{"compound": "H-covered 4H-SiC(000-1) with bilayer steps", "system": "reaction SiH4(g) + H* → SiH3* + H2(g) (exchange with a surface group; the molecule's Si atom gives one of its own H atoms to the leaving group, and takes the surface's) at a surface Si atom at a step's edge, 2.62 nm² cell", "method": "ωB97M-V//r2SCAN+rVV10", "remark": "not checked against measurements", "adsorption energy before reaction (negative if bound) [eV]": -0.26, "reaction energy (from the separated reactants to the separated products) [eV]": 0.26, "reaction energy (from the separated reactants to the adsorbed products, before desorption) [eV]": 0.23, "desorption energy of the gaseous product [eV]": 0.03}
{"compound": "Si(100)-(2×1), with one H on each dimer atom", "system": "reaction Si-H* + Hf(NEtMe)4 → Si-NEtMe* + HfH(NEtMe)3 (ligand's swap with surface hydrogen), 1.18 nm² cell", "method": "r2SCAN+rVV10", "remark": "not checked against measurements", "adsorption energy before reaction (negative if bound) [eV]": -0.83, "reaction energy (from the separated reactants to the separated products) [eV]": 0.43, "reaction energy (from the separated reactants to the adsorbed products, before desorption) [eV]": -0.42, "desorption energy of the gaseous product [eV]": 0.85}
{"compound": "α-cristobalite SiO2(101) with a single-silanol density of 4.9 nm⁻²", "system": "reaction O-H* + SiH2(NEt2)2 → O-SiH(NEt2)2* + H2 (first ligand exchange), periodic cell with a 1.63 nm² cross section", "method": "HSE06-D3(BJ)//r2SCAN+rVV10 with a ωB97M-V cluster correction", "remark": "not checked against measurements", "adsorption energy before reaction (negative if bound) [eV]": -1.08, "reaction energy (from the separated reactants to the separated products) [eV]": -1.90, "reaction energy (from the separated reactants to the adsorbed products, before desorption) [eV]": -1.92, "desorption energy of the gaseous product [eV]": 0.01}
{"compound": "clean Si(001)-2×1 terminated by a monolayer of Ge", "system": "reaction Si2H6(g) → SiH3* + SiH3* (dissociative adsorption; the two halves go to neighbouring atoms of two dimers in one row) at whichever two nearby dimer atoms give the lowest path (bare Ge and bare Ge), 2.36 nm² slab cell", "method": "RPBE//r2SCAN+rVV10", "remark": "not checked against measurements", "adsorption energy before reaction (negative if bound) [eV]": 0.20, "reaction energy (from the separated reactants to the product) [eV]": -0.83, "reaction energy (from the separated reactants to the product, at the best site found) [eV]": -1.09}
{"compound": "H-covered AlN(000-1)", "system": "reaction Ga(CH3)3(g) + H* → Ga(CH3)2* + CH4(g) (exchange with a surface group; the molecule's C atom bonds to the surface group's H atom, and the rest of the molecule stays on the surface) at a surface N atom, H on three top atoms in four, 1.00 nm² cell", "method": "r2SCAN+rVV10", "remark": "not checked against measurements", "adsorption energy before reaction (negative if bound) [eV]": -1.73, "reaction energy (from the separated reactants to the separated products) [eV]": -1.02, "reaction energy (from the separated reactants to the adsorbed products, before desorption) [eV]": -0.93}
{"compound": "β-Si3N4(0001), surface coverage 6.0 NH2 nm⁻² and 6.0 NH nm⁻²", "system": "reaction N-H* + Hf(OMe)4 → N-Hf(OMe)3* + MeOH (first ligand exchange), 1.50 nm² slab cell", "method": "rev-vdW-DF2//r2SCAN+rVV10", "remark": "not checked against measurements", "adsorption energy before reaction (negative if bound) [eV]": -1.01, "reaction energy (from the separated reactants to the separated products) [eV]": 0.20, "reaction energy (from the separated reactants to the separated products, at the best site found) [eV]": -0.16, "reaction energy (from the separated reactants to the adsorbed products, before desorption) [eV]": -0.54, "desorption energy of the gaseous product [eV]": 0.74}
{"compound": "otherwise clean GaN(10-10)", "system": "reaction Al(CH3)3(g) + NH2* → NH(Al(CH3)2)* + CH4(g) (exchange with a surface group; the two bonds swap partners) at a surface Ga atom, a neighbouring N bears H, 1.32 nm² cell", "method": "RPBE//r2SCAN+rVV10", "remark": "not checked against measurements", "adsorption energy before reaction (negative if bound) [eV]": -1.18, "reaction energy (from the separated reactants to the separated products) [eV]": -0.87, "reaction energy (from the separated reactants to the adsorbed products, before desorption) [eV]": -0.82, "desorption energy of the gaseous product [eV]": -0.05}
{"compound": "Mo(110) clean surface", "system": "reaction SiH2Cl2 → SiH2Cl* + Cl* (dissociative adsorption), 1.12 nm² slab cell", "method": "RPBE//r2SCAN+rVV10", "remark": "not checked against measurements", "adsorption energy before reaction (negative if bound) [eV]": -1.64, "reaction energy (from the separated reactants to the product) [eV]": -2.50}
{"compound": "hydrogen-covered germanium (111) surface", "system": "reaction SiHCl3(g) + H* → SiHCl2* + HCl(g) (exchange with a surface group; the two bonds swap partners) at a surface Ge atom, 1.25 nm² slab cell", "method": "r2SCAN+rVV10", "remark": "not checked against measurements", "adsorption energy before reaction (negative if bound) [eV]": -0.24, "reaction energy (from the separated reactants to the separated products) [eV]": 0.48, "reaction energy (from the separated reactants to the adsorbed products, before desorption) [eV]": 0.28, "desorption energy of the gaseous product [eV]": 0.20}
{"compound": "InF3 surface with (01-12) orientation", "system": "ligand transfer F* + SiHCl(CH3)2 → Cl* + SiHF(CH3)2, which hands Cl to a top In atom (originally bonded to 6 F), lateral cell area of 1.17 nm²", "method": "RPBE//r2SCAN+rVV10", "remark": "not checked against measurements", "adsorption energy before reaction (negative if bound) [eV]": 0.28, "reaction energy (from the separated reactants to the separated products) [eV]": -0.55, "reaction energy (from the separated reactants to the adsorbed products, before desorption) [eV]": -0.33, "desorption energy of the gaseous product [eV]": -0.22}
{"compound": "bare m-HfO2(001) surface", "system": "etch step *HfF3 + HF(g) → *HfF3-F + H (on 1 OH) (HF splitting its H-F bond; once the site has reacted with 3 HF), lateral cell area of 1.06 nm²", "method": "ωB97M-V//r2SCAN+rVV10", "remark": "not checked against measurements; the surface is metastable, as it has a lower form", "adsorption energy before reaction (negative if bound) [eV]": -0.59, "reaction energy (from the separated reactants to the product) [eV]": -1.30}